compound & symmetry & system & method & result \\
\hline
hexagonal TaB$_{2}$ (tantalum diboride) & P6/mmm & diffusion of interstitial Rh & r²SCAN & magnetic moment of Rh (in the lowest state) 0 μB; relaxation volume (in the lowest state) 24.2 Å³; shortest Rh-B distance (in the lowest state) 1.99 Å \\
hexagonal Ta$_{2}$AlC & P6$_{3}$/mmc & diffusion of interstitial Rh & r²SCAN & magnetic moment of Rh (in the lowest state) 0 μB; relaxation volume (in the lowest state) 13.1 Å³; shortest Rh-Al distance (in the lowest state) 2.25 Å; shortest Rh-Ta distance (in the lowest state) 2.84 Å \\